{"formula": "Ba3Ti4O9", "sg": "R-3m, no. 166", "case": "substitutional Cs impurity at the Ba site (CsBa) (12-fold site), 1 in 6", "xc": "LDA", "mean density of states in a window of roughly ±0.4 eV centred on EF [states/eV per atom]": 0.529}